Computed values

Task: estimate the DFT-r2SCAN result for Cu3 Rh1 Y3 (C2/m).
Answer: real part of the dielectric constant at a wavelength of 633 nm -4.4 and imaginary part of the dielectric function at 633 nm 18

Q: What does DFT-r2SCAN give for Ca3 Ga4 Pd4 (I-43m)?
A: The real part of the dielectric constant at a wavelength of 633 nm is -11 and the imaginary part of the dielectric function at 633 nm is 7.9.

Task: estimate the DFT-r2SCAN result for ordered IrIn0.5Ga0.5 (P4/mmm).
Answer: real part of the dielectric constant at a wavelength of 633 nm 0.91 and imaginary part of the dielectric function at 633 nm 12

Q: What does DFT-r2SCAN give for Y4Ni3Pt (Pmm2)?
A: The real part of the dielectric constant at a wavelength of 633 nm is -4.0 and the imaginary part of the dielectric function at 633 nm is 19.

Task: estimate the DFT-r2SCAN result for Ge7 Rh5 (I4mm).
Answer: real part of the dielectric constant at a wavelength of 633 nm 6.1 and imaginary part of the dielectric function at 633 nm 23

Q: What does DFT-r2SCAN give for Al2 Mg1 Zr2 (P4/mbm)?
A: The real part of the dielectric constant at a wavelength of 633 nm is -2.2 and the imaginary part of the dielectric function at 633 nm is 18.

Q: What does DFT-r2SCAN give for Mg1 Ti1 Zr2 (P4/mmm)?
A: The real part of the dielectric constant at a wavelength of 633 nm is -5.4 and the imaginary part of the dielectric function at 633 nm is 27.

Task: estimate the DFT-r2SCAN result for Cu1 Ir1 Mg1 Sn1 (F-43m).
Answer: real part of the dielectric constant at a wavelength of 633 nm 0.61 and imaginary part of the dielectric function at 633 nm 7.3

Q: What does DFT-r2SCAN give for Nb2NiIr5 (Amm2)?
A: The real part of the dielectric constant at a wavelength of 633 nm is 17 and the imaginary part of the dielectric function at 633 nm is 32.

Task: estimate the DFT-r2SCAN result for Fe5 Hf6 Mn1 (Immm).
Answer: real part of the dielectric constant at a wavelength of 633 nm 14 and imaginary part of the dielectric function at 633 nm 27

Task: estimate the DFT-r2SCAN result for Cu2 Ni2 Zn3 (Cmmm).
Answer: real part of the dielectric constant at a wavelength of 633 nm -9.4 and imaginary part of the dielectric function at 633 nm 16

Q: What does DFT-r2SCAN give for Al1 La1 Ni1 Pd1 (R3m)?
A: The real part of the dielectric constant at a wavelength of 633 nm is -4.3 and the imaginary part of the dielectric function at 633 nm is 17.

Task: estimate the DFT-r2SCAN result for Mg2 Pd1 Pt1 (I4/mmm).
Answer: real part of the dielectric constant at a wavelength of 633 nm -12 and imaginary part of the dielectric function at 633 nm 13

Task: estimate the DFT-r2SCAN result for Mg8Ag6Sn (R-3).
Answer: real part of the dielectric constant at a wavelength of 633 nm -12 and imaginary part of the dielectric function at 633 nm 16

Task: estimate the DFT-r2SCAN result for Mo2 Nb3 W3 (Immm).
Answer: real part of the dielectric constant at a wavelength of 633 nm -3.8 and imaginary part of the dielectric function at 633 nm 23

Q: What does r2SCAN+rVV10 give for La4AsTeSe2 (P2/m)?
A: The real part of the dielectric constant at a wavelength of 633 nm is 2.5 and the imaginary part of the dielectric function at 633 nm is 2.0.

Task: estimate the r2SCAN+rVV10 result for Au1 Ru1 Te4 (P2/m).
Answer: real part of the dielectric constant at a wavelength of 633 nm 3.4 and imaginary part of the dielectric function at 633 nm 19

Q: What does DFT-r2SCAN give for B1 Br2 C2 La3 (Pnma)?
A: The real part of the dielectric constant at a wavelength of 633 nm is 3.8 and the imaginary part of the dielectric function at 633 nm is 3.1.

Task: estimate the DFT-r2SCAN result for Fe1 Ni1 Pt1 Ta1 (Pmmm).
Answer: real part of the dielectric constant at a wavelength of 633 nm 2.6 and imaginary part of the dielectric function at 633 nm 33

Q: What does DFT-r2SCAN give for Tm2NiAs2 (P63/mmc)?
A: The real part of the dielectric constant at a wavelength of 633 nm is 7.4 and the imaginary part of the dielectric function at 633 nm is 8.0.

Q: What does r2SCAN+rVV10 give for Au2 Ba1 Bi1 P1 (P21/m)?
A: The real part of the dielectric constant at a wavelength of 633 nm is 9.7 and the imaginary part of the dielectric function at 633 nm is 15.

Task: estimate the r2SCAN+rVV10 result for As1 Ba1 Sb1 (Amm2).
Answer: real part of the dielectric constant at a wavelength of 633 nm -2.6 and imaginary part of the dielectric function at 633 nm 9.9

Q: What does DFT-r2SCAN give for Al1 Mg1 Pd1 (Pnma)?
A: The real part of the dielectric constant at a wavelength of 633 nm is -14 and the imaginary part of the dielectric function at 633 nm is 15.

Q: What does DFT-r2SCAN give for Ag1 Au1 Mg1 (Imm2)?
A: The real part of the dielectric constant at a wavelength of 633 nm is -20 and the imaginary part of the dielectric function at 633 nm is 4.9.

Q: What does DFT-r2SCAN give for B2 Mn3 Sc1 (P6/mmm)?
A: The real part of the dielectric constant at a wavelength of 633 nm is 5.0 and the imaginary part of the dielectric function at 633 nm is 18.

Q: What does DFT-r2SCAN give for Y3Zn3Ga8 (Immm)?
A: The real part of the dielectric constant at a wavelength of 633 nm is -0.93 and the imaginary part of the dielectric function at 633 nm is 28.

Q: What does DFT-r2SCAN give for V6IrAl (Amm2)?
A: The real part of the dielectric constant at a wavelength of 633 nm is -4.4 and the imaginary part of the dielectric function at 633 nm is 31.

Task: estimate the DFT-r2SCAN result for Pt3 Zn8 (C2/m).
Answer: real part of the dielectric constant at a wavelength of 633 nm -1.9 and imaginary part of the dielectric function at 633 nm 14

Task: estimate the DFT-r2SCAN result for Au2 Ga3 Hf2 Ir1 Zr1 (Amm2).
Answer: real part of the dielectric constant at a wavelength of 633 nm 5.4 and imaginary part of the dielectric function at 633 nm 18

Task: estimate the DFT-r2SCAN result for barium monosilicide (BaSi) (Cmcm).
Answer: real part of the dielectric constant at a wavelength of 633 nm 12 and imaginary part of the dielectric function at 633 nm 9.1

Task: estimate the DFT-r2SCAN result for Au2 Ga1 In1 La1 (P4/nmm).
Answer: real part of the dielectric constant at a wavelength of 633 nm -6.1 and imaginary part of the dielectric function at 633 nm 19

Q: What does DFT-r2SCAN give for Ga2 La6 Ru1 (P-62m)?
A: The real part of the dielectric constant at a wavelength of 633 nm is 0.17 and the imaginary part of the dielectric function at 633 nm is 24.